{"formula": "GdYZr3N5", "sg": "R3m, No. 160", "xc": "r²SCAN", "remark": "the magnetic order is undecided", "net spin moment [Bohr magnetons per atom]": 0.7}